Calculated properties

Calculations on the (001) surface of Y6NiBr10 (P-1) (8.3 Å film) with HISS yield a calculated smallest direct gap of 1.509 eV. Calculations on Ag2SiAs2(110) surface (I-42d) (t_film = 12.0 Å) with sX-LDA yield a calculated smallest direct gap of 1.399 eV. Calculations on VTe2H (R3m) with HISS yield a calculated smallest direct gap of 1.942 eV and a hole mass (harmonic mean over directions) of 0.903 m_e. With HSE06 hybrid DFT, we obtain for ordered Cd0.5Hg0.5Te(110) surface (I-42d) (t_film = 13.8 Å) a calculated smallest direct gap of 1.372 eV. With HSE06 hybrid DFT, we obtain for Ag2SnSe3(010) surface (Imm2) (t_film = 12.6 Å) (remark: doubtful) a calculated smallest direct gap of 0.406 eV. Calculations on Rb2O(11-20) surface (R-3m) (t_film = 4.2 Å) with DFT (PBEsol) (remark: doubtful: the cells may differ in a second way, such as a distortion that only some of them made, so their differences needn't come from the stated change) yield a calculated smallest direct gap of 0.537 eV. Calculations on ZrS2I2 (C2/m) with rVV10 yield a calculated smallest direct gap of 1.234 eV. Calculations on a nanosheet of ordered ReS0.5Se1.5 (P-1) (thickness 1 layer) with HISS yield a calculated smallest direct gap of 2.133 eV. With MS0, we obtain for the (110) surface of BaSrTe2 (P4/mmm) (6.8 Å film) a calculated smallest direct gap of 2.425 eV. Calculations on ordered GaP0.5As0.5(010) surface (P21/m) (t_film = 5.9 Å) with HSE06 hybrid DFT yield a calculated smallest direct gap of 0.599 eV. In the lab, GaP0.5As0.5 (alloy, F-43m) shows a smallest direct gap of 2.04 eV (polycrystal, 1e+17 carriers per cm³, 300 K, electroreflectance). Calculations on Mg2HgSe3 (Cc) with rev-vdW-DF2 yield a calculated smallest direct gap of 1.182 eV. Calculations on SrGeF6(110) surface (Fm-3m) (t_film = 8.9 Å) with HISS yield a calculated smallest direct gap of 7.861 eV. Calculations on a nanosheet of ordered MoS1.5Te0.5 (Pmc21) (number of layers: 2) with HSE06 hybrid DFT yield a calculated smallest direct gap of 0.948 eV. Calculations on CdZn2S3(11-20) surface (R3m) (t_film = 7.8 Å) with r2SCAN meta-GGA yield a calculated smallest direct gap of 2.694 eV. With HSE06 hybrid DFT, we obtain for Sr3SeTe2 (Immm) a calculated smallest direct gap of 3.099 eV. Calculations on KAuSe(010) surface (Cmcm) (t_film = 12.2 Å) with HSE12s yield a calculated smallest direct gap of 2.787 eV. Calculations on the (110) surface of SiN2 (Pa-3) (9.4 Å film) with rSCAN yield a calculated smallest direct gap of 1.229 eV. Calculations on the (100) surface of BaSnNb2O8 (C2/m) (9.0 Å film) with DFT (PBEsol) yield a calculated smallest direct gap of 1.775 eV. With HSE06 hybrid DFT, we obtain for ordered Ga0.2Al0.8N(100) surface (I-4) (t_film = 13.9 Å) a calculated smallest direct gap of 2.069 eV. Calculations on AgBi2S3F(010) surface (P21/m) (t_film = 3.9 Å) with r2SCAN+D4 yield a calculated smallest direct gap of 2.095 eV. With HISS+SOC, we obtain for Cd3S2Te (P3m1) a calculated smallest direct gap of 0.752 eV. Calculations on IrSbP(010) surface (P21/c) (t_film = 12.3 Å) with HSE06 hybrid DFT yield a calculated smallest direct gap of 0.804 eV. Calculations on 3R delafossite YCuO2(10-10) surface (t_film = 6.1 Å) with HSE06 hybrid DFT yield a calculated smallest direct gap of 0.438 eV. With HISS+SOC, we obtain for Rb2TeO2F4(101) surface (I4/m) (t_film = 5.1 Å) a calculated smallest direct gap of 6.523 eV.